We ran r2SCAN meta-GGA on tetragonal Sr₂Ca₂P₂O(101) surface (I4/mmm, #139) (outermost layer a half layer of CaO, subsurface Sr) and found that its depth of empty surface states below the conduction band minimum is 0.20 eV and its mean in-plane tensile surface stress is 0.5 N/m.